adsorbate-free Ru(0001), C atom (in C14H18Ru; bonded to 3 C and Ru) of reacted Ru(EtCp)2 (rearranged), 0.99 nm⁻² coverage | PBEsol ΔSCF on r2SCAN+rVV10 geometries (remark: its lab check passed, but had no case like this; other products may be lower; a charge-transfer final state, so the main line may lie higher) | C 1s core-level binding energy relative to EF (calibrated against one experimental peak) 284.78 eV
amorphous In-Ga-O with In:Ga = 2:1, O atom (bonded to 2 In and 1 Ga; 3.27 Å from the defect) at interstitial H (charge -1; as a hydroxyl; nearest metals In at 2.5 Å, Ga at 2.7 Å, In at 2.8 Å, In at 2.8 Å and Ga at 2.9 Å) | r2SCAN (remark: not checked against measurements; a learned potential made the glass; it may ionize in a larger cell; metals trap two of the electrons, and in HSE06 such forms are almost never as stable as charge +1; includes a lasting rearrangement of the glass; without the cell's charged background, about 0.2 eV higher per unit of positive charge; with the core hole its sign may differ) | initial-state ΔBE(O 1s) vs. the O mean in the defect-free film -0.42 eV | initial-state chemical shift of the O 1s XPS binding energy from the same atom's defect-free value 0.05 eV
reaction RuF* → Ru* + F* on Ru/Si-terminated CsCl-type RuSi(110) precovered with 14.4 Ru per nm², slab area 0.97 × 10⁻¹⁴ cm² per cell | optB88-vdW//rev-vdW-DF2 (remark: the same calculation in rev-vdW-DF2 missed its lab check on clean surfaces' barriers; the surface itself rearranges; the program warned about an electronic state) | activation energy (Ea) relative to the adsorbed reactant state 0.70 eV | reverse activation barrier from the separately adsorbed products 0.77 eV | ETS(covered) − ETS(clean), both relative to the gas phase -1.94 eV
Tl-doped 3C-SiC (F-43m, 7.6×10²⁰ cm⁻³, 1.56% of C sites substituted), periodically repeated neutral dopants, lattice constants fixed at the undoped r2SCAN values, no SOC | LAK on r2SCAN geometries (remark: not checked against measurements) | Ω_cell × rms hole–dopant matrix element Mkk′ for k and k′ 0.62 Å⁻¹ apart at 0.14 eV from the band edge 24 eV Å³
dissociation of adsorbed Ir(CH2CHCH2)3 to adsorbed Ir(CH2CHCH2)2 and CH2CHCH2 on the Ir(111) surface with NH preadsorbed at a coverage of 3.7 nm⁻², slab area 1.61 × 10⁻¹⁴ cm² per cell | harmonic transition-state theory on optB88-vdW//rev-vdW-DF2 (remark: the same calculation in rev-vdW-DF2 missed its lab check on clean surfaces' barriers; counts from the reactant's rearranged layer; the top may be too high, as its layer is in a higher form than the reactant's; the search may have missed a lower arrangement of the layer; any barrier to entering the layer is left out; DFT didn't follow the whole path; the saddle is mainly another motion than the bond's breaking; may be too fast, as any rise to the separated fragments isn't counted) | common logarithm of the reaction probability per surface collision from the gas phase at 300 °C, layer blocking not included -4.6
rhodium silicide (RhSi) (space group Pnma, #62), W diffusing by the vacancy mechanism, Rh-site species + V_Rh pair, cell setting b < a < c, chemical-potential range cut off by elemental precipitation or spontaneous vacancies, stability against other compounds not imposed | r2SCAN (remark: this method missed its lab check; an upper bound; diffusion in real samples may be far faster) | activation energy for diffusion including vacancy formation in the rhodium-rich limit 5.56 eV | activation energy for diffusion including vacancy formation in the silicon-rich limit 3.87 eV
a shorted capacitor of polar (Pca21) HfO2 (001) between Mo(110) electrodes, 8 cation planes thick, bcc Mo strained to fit the film, abrupt single-domain model, polarization counted from cubic fluorite, with 1/2 O removed and 1/2 N added for each outermost cation at its top interface | PBEsol on r2SCAN+rVV10 geometries (remark: not checked against measurements; such voltages were far off in lab checks, mostly with the wrong sign) | built-in bias from the top-minus-bottom electron barrier difference at zero electric displacement -0.24 V
monoclinic zirconia (space group P21/c, #14), Y-on-Zr substitution neighboring a missing O atom, charge 0, spin 1/2, on the O site with 3 Zr at a mean 2.09 Å, about C1 symmetry, nucleus: Zr with 6 O at 2.05 to 2.27 Å, 3.49 Å from the atom with the most spin | DD-PBE0 on HSE06 geometries (remark: not checked against measurements) | quadrupole interaction constant eQV_zz/h for zirconium-91 -45.4 MHz
reaction Rh(C2H4)2(acac)* → Rh(C2H4)(acac)* + C2H4* on Rh(111) precovered with 23.5 B per nm², 1.57 nm² cell, acac: acetylacetonate | r2SCAN+rVV10//rev-vdW-DF2 (remark: the same calculation in rev-vdW-DF2 missed its lab check on clean surfaces' barriers; an adsorbed state may be short-lived; the layer has a lower arrangement that the search missed; the surface itself rearranges; the search may have missed a lower arrangement of the layer; the slab's lower magnetic state isn't used) | activation energy (Ea) relative to the adsorbed reactant state 0.33 eV
amorphous InGaZnO_x (In/Ga/Zn molar ratio 1/1/2), Zn atom (bonded to 4 O; 2.62 Å from the defect) at interstitial H (charge -1; as H on metal; nearest metals Zn at 1.6 Å, Zn at 1.9 Å, Ga at 2.5 Å, Zn at 2.6 Å and Ga at 3.0 Å) | LAK on r2SCAN geometries (remark: such values missed their lab check; a learned potential made the glass; usually not the lowest form at this charge) | C_Q(⁶⁷Zn) 24.8 MHz
amorphous Ga-Zn-O with Ga:Zn = 2:1, Ga atom (bonded to 4 O at 1.80 to 1.92 Å), quenched structure 8, no defects | HSE06 on r2SCAN geometries (remark: such values missed their lab check; a learned potential made the glass) | ⁷¹Ga NMR quadrupolar coupling parameter C_Q 30.4 MHz
amorphous InGaZnO_x (In/Ga/Zn molar ratio 1/3/2), In atom (bonded to 5 O; 2.67 Å from the defect) at interstitial H (charge +1; as a hydroxyl; nearest metals Zn at 2.5 Å, Zn at 2.5 Å, In at 2.6 Å, In at 2.7 Å and In at 2.8 Å) | r2SCAN (remark: such values missed their lab check, which had only other elements; a learned potential made the glass) | ¹¹⁵In quadrupole coupling C_Q (eQV_zz/h) -233 MHz | EFG asymmetry parameter η 0.38
aluminum arsenide (AlAs) (space group F-43m, #216), interstitial copper at the 90° Shockley partial with an arsenic core, Burgers vector 1/6⟨112⟩, line along ⟨110⟩, glide plane (111), core structure: glide set, with the double-period reconstruction, one defect per 16.1 Å of line | HSE06 on r2SCAN geometries (remark: the same calculation in r2SCAN missed its lab check in Si; includes the potential of a charged line, which depends on the cell) | binding energy to the dislocation (positive = attractive) for a mid-gap Fermi level, charge state -1 at the core and +1 in the bulk 0.51 eV | binding energy to the dislocation in charge state +1 (positive = attractive) -0.14 eV | binding energy to the dislocation in charge state -1 (positive = attractive) 2.71 eV
gas-phase abstraction Pt(CH3)2(cod) + Br → Pt(CH2)(CH3)(cod) + HBr, cod: 1,5-cyclooctadiene | PBE0-D3(BJ)//ωB97X-D3(BJ) (remark: the same calculation in ωB97M-V missed its lab check on transition metals' reaction enthalpies) | enthalpy of reaction at 298 K 32.8 kJ mol⁻¹
monoclinic hafnium oxide, Sc-on-Hf substitution neighboring a Ta-on-Hf substitution, charge +1, spin 1/2, about C1 symmetry, nucleus: O with 3 Hf at 2.04 to 2.18 Å, 2.72 Å from the atom with the most spin | HSE06 (remark: the sign means little, as η is near 1) | ¹⁷O CQ 1.41 MHz | EFG asymmetry parameter η 0.99
wurtzite gallium nitride, In-on-Ga substitution neighboring a Li-on-Ga substitution, spin-1/2 center with charge -1, near-Cs symmetry | HSE06 | total net spin on gallium atoms -0.02 electrons | total net spin on indium atoms 0.00 electrons | total net spin on lithium atoms 0.02 electrons | total net spin on nitrogen atoms 1.00 electrons
zincblende cadmium telluride, Na-on-Cd substitution, charge -1, atom: Te with 3 Cd at 2.79 Å and 1 Na at 2.95 Å, 2.9 Å from the defect | PBEsol ΔSCF on r2SCAN geometries (remark: such values missed their lab check, which had only other elements) | Te 3d XPS chemical shift relative to the defect-free host -0.61 eV
(101) surface of α-cristobalite SiO2 bearing 2.4 trimethylsiloxy and 2.4 OH groups per square nanometer, F atom (in F2Si; bonded to Si; one of 2 alike) of reacted SiF2 (turned into CH3F2Si (with CH3 from the slab, on Si)), 0.61 nm⁻² coverage | r2SCAN ΔSCF on r2SCAN+rVV10 geometries (remark: its lab check passed, but had no case like this; one of several forms of this termination; other products may be lower) | F 1s binding energy (referenced to the vacuum level of the adsorbate-free surface, calibrated to one measured line) 691.35 eV
O vacancy near the SiO2/Si0.75Ge0.25(001) interface, with Si0.75Ge0.25 strained to Si, at a depth of 0.4 Å in amorphous SiO2 from interface 1, 2-fold coordinated by Si | TASK (remark: one site in one model; shallow levels aren't counted) | sole stable charge state within the Si0.75Ge0.25 band gap 0.00 e
a Si vacancy near the interface of Al2O3 on 4H-SiC(0001), 5.9 Å into the 4H-SiC from interface 1, the Si face, (0001), of 4H-SiC against Al2O3, at a site bonded to 4 C | HSE06 (remark: one site in one model) | total spin magnetisation in charge state -1 3 μ_B | shortest C–C internuclear distance across the vacancy with defect charge q = -1 3.32 Å | largest atomic Hirshfeld spin population, on C, charge state -1 0.50 μ_B
magnesium oxide (MgO) (space group Fm-3m, #225), Sc-on-Mg substitution neighboring a missing O atom, charge 0, spin 1/2, about C2v symmetry, nucleus: Mg with 5 O at 2.07 to 2.13 Å, 2.94 Å from the atom with the most spin, mean of 2 alike | HSE06 (remark: the isotropic part lacks core polarization) | ²⁵Mg isotropic hyperfine coupling constant 2.50 MHz | ²⁵Mg axial hyperfine parameter b (A∥ = a + 2b) 0.23 MHz
O-site Cl dopant in a-InGaZnO4 (270 K/ps quench), where the host O had bonds of 1.84, 2.05, 2.14 and 2.18 Å to Ga, Zn, In and Zn, respectively | r2SCAN (remark: a learned potential made the glass; not checked against measurements; one site in one model; includes a lasting rearrangement of the glass) | ΔE_rxn of O vacancy filling (½Cl2 reference, charge 0 → +1, EF = EC, negative when favored) -2.34 eV | ΔE_rxn of O vacancy filling (½Cl2 reference, charge +2 → +1, EF = EC, negative when favored) -3.07 eV
Zn on Ga's site with added H near the interface of Si3N4 on the polar faces of GaN, Ga-face GaN(0001)/Si3N4, interface no. 1, 3.5 Å on the GaN side | r2SCAN (remark: one site in one model; its depth differs with its charge; not checked against measurements) | energy gained by binding H, relative to interstitial H 4.9 Å into GaN, for EF at the GaN valence-band edge 1.61 eV | energy gained by moving H from an interstitial site 4.9 Å into GaN to the bound site, EF at the gap centre of GaN 1.61 eV | hydrogen binding energy (> 0 if bound) relative to the interstitial 4.9 Å within GaN, EF at the CBM of GaN 1.61 eV
4H-silicon carbide, antisite C on the Si sublattice neighboring a Ga-on-Si substitution, 4H polytype, charge 0, spin 1/2, on the hexagonal site of Si and the quasi-cubic site of Si, about Cs symmetry, nucleus: Ga with 4 C at 1.97 to 2.20 Å, part of the defect, 2.2 Å from the atom with the most spin | PBEsol on HSE06 geometries (remark: the isotropic part lacks core polarization) | isotropic hf interaction constant a of ⁶⁹Ga -60.3 MHz | anisotropic part (A∥ − a_iso)/2 of the ⁶⁹Ga hyperfine interaction 23.3 MHz
tantalum nitride (TaN) (space group P-62m, #189), Os-on-N substitution | RPBE on r2SCAN geometries (remark: not checked against measurements; may not be converged with the cell's size) | heat of solution of osmium (references: bulk Os, N2) 7.80 eV
gas-phase reaction TaCl4(Me-amd) → TaCl3(Me-amd) + Cl, Me-amd: N,N'-dimethylacetamidinato | a collision-limit estimate on ωB97M(2)//PBE0-D3(BJ) (remark: not checked against measurements) | log10 of the upper limit to the high-pressure-limit rate constant (s⁻¹) at 200 °C -23.9 | log10 of the upper limit to the high-pressure-limit rate constant (s⁻¹) at 300 °C -16.8 | log10 of the upper limit to the high-pressure-limit rate constant (s⁻¹) at 400 °C -11.7
hafnium silicate (HfSiO4) (space group I41/amd, #141), B-on-Si substitution neighboring a N-on-O substitution, charge -1, spin 1/2, about Cs symmetry, nucleus: B with 3 O at 1.50 to 1.51 Å and 1 N at 1.55 Å, part of the defect, 1.55 Å from the atom with the most spin | HSE06 (remark: in a test radical the isotropic part was over 25% off the all-electron value) | isotropic hyperfine parameter a for ¹¹B -22.6 MHz | dipolar hyperfine coupling T of ¹¹B (A∥ = a_iso + 2T) 2.99 MHz
2H-WSe2 (P63/mmc) with Fe on 4.17% of the W sites (6.7×10²⁰ cm⁻³), bulk layered crystal, periodic array of neutral dopants, at the undoped r2SCAN+rVV10 lattice, site symmetry -6m2, no spin-orbit coupling | r2SCAN on r2SCAN+rVV10 geometries (remark: not checked against measurements; another form is close in energy, and other methods may prefer it; the valence band edge is ill-defined) | theoretical centroid of the lowest majority-spin in-gap impurity band above the VBM 0.11 eV | theoretical onset of the lowest majority-spin impurity band in the gap relative to E_VBM 0.03 eV | theoretical upper edge of the lowest majority-spin in-gap impurity band above the VBM 0.14 eV | electron occupancy of the lowest spin-up (majority) impurity band in the gap 100 % | Fe-projected weight of the lowest spin-majority gap impurity band 24 % | iron-neighbour weight of the lowest majority-spin impurity band in the gap 57 %
amorphous InGaZnO_x (In/Ga/Zn molar ratio 1/4/1), O atom (neighbours Ga at 1.91 Å (which has 5 O), Ga at 1.97 Å (6 O), Ga at 2.02 Å (5 O), Zn at 2.17 Å (5 O)), quenched structure 7, no defects | HSE06 ΔSCF on r2SCAN geometries (remark: not checked against measurements; a learned potential made the glass) | EB(O 1s) − ⟨EB(O 1s, defect-free film)⟩ -0.71 eV
film of Hf0.5Zr0.5O2 on SiO2-covered Si(001), Si atom (bonded to 1 O at 1.70 Å and 2 Si at 2.42 to 2.43 Å; 0.0 Å from the defect's centre; 0.1 Å into the Si from the Si/SiO2 interface at the channel's lower face) at a Si dangling bond (backed by two Si and one O) (charge -1; 0.1 Å into the Si from the Si/SiO2 interface at the channel's lower face) in a stack | PBEsol ΔSCF on HSE06 geometries (remark: atoms' shifts narrowly missed their lab check; one small model of the interface; the frozen core made Si's shifts 12% too large in test molecules) | Si 2p XPS chemical shift from the mean binding energy inside the defect-free silicon -0.42 eV | Si 2p initial-state shift with respect to the average binding energy in the interior of the silicon without the defect -0.71 eV | core-hole relaxation contribution to the Si 2p photoelectron binding-energy shift, with zero at the mean line inside the defect-free silicon 0.29 eV
amorphous Ga-Zn oxide (Ga:Zn = 1:2), O atom (neighbours Ga at 1.93 Å (which has 4 O), Ga at 1.93 Å (4 O), Zn at 2.08 Å (3 O), Zn at 2.23 Å (4 O); 4.88 Å from the defect) at an O vacancy holding one H (charge 0; as H on metal; the missing O was bonded to 1 Ga and 3 Zn; nearest metals Ga at 1.7 Å, Zn at 2.0 Å, Zn at 2.8 Å, Zn at 3.1 Å and Ga at 3.5 Å) | r2SCAN (remark: not checked against measurements; a learned potential made the glass; the structure isn't a minimum in HSE06; it may ionize in a larger cell; this form is never the stable one in HSE06) | ¹⁷O Fermi contact term -101 MHz | ¹⁷O hyperfine principal value (smallest in magnitude) -94.0 MHz | intermediate-magnitude principal value of the ¹⁷O hyperfine tensor -94.0 MHz | principal ¹⁷O hyperfine coupling constant of largest magnitude -114 MHz
the aqueous cleavage of the Ge-Ge bond of Ge(OGeH3)(GeH3)2-GeH3 (a cluster model of germanium under its native oxide) by HF2⁻, 3 further explicit waters, etchant at 1 mol/L, direct path with no adduct | r2SCAN-D4/SMD//B3LYP-D4 (remark: this method missed its lab check; the change with temperature is unreliable; ωB97M-V's barriers for Ge and SiGe are far above those from measured etch rates) | log10 of the Eyring rate constant per bond (s⁻¹) at 80 °C and 1 M etchant -6.3